CCSD(T)//PBE0-D3(BJ) run on the gas-phase reaction BH2(NEtMe) → BH2 + NEtMe (remark: not checked against measurements) finished: bond dissociation enthalpy at 298 K = 550.7 kJ/mol
r2SCAN with HSE06 band edges + a hydrogenic model with r2SCAN's band mass run on zinc-blende Ge0.5Si0.5, Sb replacing Ge (Sb_Ge) (remark: this method missed its lab check) finished: transition level above valence band (+1/0) = 1.07 eV, transition level below conduction band (+1/0) = 0.02 eV
ωB97M-V//ωB97X-D3(BJ) run on the gas-phase dissociation Mo(iPr)F5⁻ → Mo(iPr)F4⁻ + F (remark: not checked against measurements) finished: dissociation energy at 0 K = 3.99 eV
r2SCAN run on iridium oxide (#136), vacancy-assisted Al migration, on Ir's site, paired with a vacancy of Ir (remark: not checked against measurements) finished: solute-vacancy binding energy (positive if they attract) = -0.02 eV